| crystal | symmetry | system | theory | remark | result |
|---|---|---|---|---|---|
| CdZnSi₂As₄ (100) | I-4, #82 | As termination above As and CdZnSi₂ | DFT-r2SCAN | - | occupied surface-state level above the bulk VBM 0.13 eV; directionally averaged tensile surface stress 1.2 N/m |
| thortveitite-type Ca₂As₂O₇ (001) | C2/m, #12 | half a layer of Ca termination above 2 O | DFT-r2SCAN | - | outward displacement of the outermost Ca atoms relative to the slab centre -1.36 angstrom |
| MgPd2PtO6 | Cmmm | Pt vacancy, in equilibrium with the phases into which the crystal would decompose | r2SCAN with HSE06 band edges | - | defect formation energy with EF halfway between the VBM and CBM 1.83 eV |
| TaNi2TeSe | Pnma | - | r2SCAN+rVV10 | - | heat of formation -0.5 eV/atom |
| beta-Ga2O3 | C2/m | Sn on Ga's site next to interstitial O | DFT-r2SCAN | - | metastable transition level ε(1-/0) measured from the VBM 1.68 eV |
| Mg₂CdO₃ (10-12) | P-3m1, #164 | Mg₂CdO₃ termination above Mg₂CdO₃ | DFT-r2SCAN | - | empty surface state depth below EC 0.20 eV; directionally averaged tensile surface stress 3.5 N/m |
| Zn₀.₈₇₅Cu₀.₁₂₅WO₄ | P2/c, #13 | chemically disordered alloy | DFT-r2SCAN | - | heat of formation -2.1 eV/atom |
| δ-NiIn | Pm-3m | (100) surface, ending in half a plane of Ni over In | DFT-r2SCAN | - | outward displacement of the outermost Ni atoms relative to the slab centre -0.42 angstrom |
| BaCaCuO₃ (100) | C2/m, #12 | BaCaO₂ termination above Cu₂O₂ | DFT-r2SCAN | - | surface energy 0.6 J m-2 |
| Ca₅Ga₂As₆ | Pbam, #55 | Vac_As center, site 4h at 0.02 0.41 0.5 | r2SCAN with HSE06 band edges | - | transition level ε(0/1+) measured from the VBM 0.34 eV; transition level ε(0/1+) measured down from the CBM 0.36 eV; transition level ε(1-/0) measured from the VBM 0.40 eV; transition level ε(1-/0) measured down from the CBM 0.31 eV |
| K2Pt(OH)6 | P-3 | - | r2SCAN+rVV10 | - | distance between the nearest oxygen and hydrogen atoms 0.98 angstrom; distance between the nearest platinum and oxygen atoms 2.03 angstrom; distance between the nearest potassium and oxygen atoms 2.73 angstrom |
| monoclinic ZrO₂ | - | Mg_Zr–La_Zr | DFT-HSE06 | the host may rearrange around La_Zr–Mg_Zr(+1); a lower state of La_Zr–Mg_Zr(+1) may be missing | total magnetic moment in charge state +1 2 Bohr magnetons |